{"compound": "bare Cu(111) vs. methylated a-SiO₂ as a SiOCH model (2.8 nm⁻² Si-CH₃, 1.4 nm⁻² OH)", "system": "initial uptake of RuO4 after the inhibitor diethyl sulfide (100 Pa; a layer with a one-molecule gap in each cell wherever it stays), precursor at 10 Pa", "method": "transition-state theory on optB88-vdW//r2SCAN+rVV10 (no better than guessing on published processes)", "remark": "r2SCAN+rVV10 missed its lab check on sticking probabilities; first steps on ideal surfaces, not a film's selectivity; one patch of a glass that a learned potential made; the slab may have a lower form; this approach missed its lab check on selectivity; uptake on Cu(111) is rough; uptake on SiOCH may be too low", "lg of the substrate-to-substrate uptake rate ratio, Cu(111) divided by SiOCH, T = 150 °C": 12.0, "lg of the substrate-to-substrate uptake rate ratio, Cu(111) divided by SiOCH, T = 250 °C": 10.5, "lg of the substrate-to-substrate uptake rate ratio, Cu(111) divided by SiOCH, T = 350 °C": 9.5}